Simulation summary

With PBEsol, we obtain for the Ag(Rh) defect (site 1 of 5) in FeIr3Rh12 (P4/mmm) (doped with 4.17% silver) an electronic DOS in a window of about ±0.4 eV centered on the Fermi energy of 1.227 states/eV per atom, a spin polarization near the Fermi level of 1.22 %, a net μ_spin per cell of 6.984 μB and a maximum spin magnetic moment on a single atom of 2.994 μB.
Calculations on the Hg(In) defect in wolframite-type InVO4 (P2/c) (substitution level 1/4) with PBEsol+U (remark: doubtful: the moment doesn't fit the electron count, so bands are partly filled on this k-mesh) yield a calculated widest DOS gap near the Fermi level EF of 1.640 eV and a calculated electronic gap between occupied and empty levels of 0.000 eV.
Calculations on a (1 0 0) slab of BaFeRhP2 (I-4m2) (5.8 Å thin film) with PBEsol yield a net magnetic moment μ of 0.2 μB/atom.
With v2-sregTM, we obtain for the Cd(Ga) defect in NbPt9Ga2 (P4/mmm) (substitution level 1/4) an electronic DOS in a window of about ±0.4 eV centered on the Fermi energy of 0.491 states/eV per atom.
Calculations on the Zr(Ta) defect in Ta2Co (I4/mcm) (substitution level 1/16) with rev-vdW-DF2 yield an electronic DOS in a window of about ±0.4 eV centered on the Fermi energy of 0.935 states/eV per atom.
Calculations on CsKMg2Sb2 (P4mm) with HSE06 yield a hole effective mass (harmonic mean over directions) of 0.489 m_e, a Hill shear modulus of 11.86 GPa, a Hill-averaged Young's modulus of 29.07 GPa, a single-crystal elastic constant C11 of 50.80 GPa, a single-crystal elastic constant C12 of 6.35 GPa and a single-crystal elastic constant C13 of 10.16 GPa.
With PBEsol, we obtain for CeRuSn (C2/m) an electronic DOS in a window of about ±0.2 eV centered on the Fermi energy of 1.226 states/eV per atom.
With PBEsol, we obtain for Tl2CrFeF6 (I4/mmm) a calculated widest DOS gap near the Fermi level EF of 0.225 eV and a calculated electronic gap between occupied and empty levels of 0.225 eV.
Calculations on a neutral In vacancy (site 2 of 3) in BaAg6In6 (C2/m) (26-atom cell, from the pure elements) with SOGGA (remark: doubtful: it includes the strain energy of another functional's geometry) yield a defect formation enthalpy ΔHf of 1.6 eV.
With r2SCAN+SOC, we obtain for a (0 0 1) slab of AgInBi (Immm) (17.6 Å thin film) (remark: doubtful) an electronic DOS in a window of about ±0.2 eV centered on the Fermi energy of 0.433 states/eV per atom.
Calculations on the neutral Sb(Ti) defect in TiV5Sb2 (P-4m2) (32-site supercell) with LDA yield an electronic DOS in a window of about ±0.4 eV centered on the Fermi energy of 0.984 states/eV per atom.
With PBEsol, we obtain for a (1 1 0) slab of Mg2La3In4 (C2/m) (9.0 Å thin film) an electronic DOS in a window of about ±0.2 eV centered on the Fermi energy of 0.732 states/eV per atom.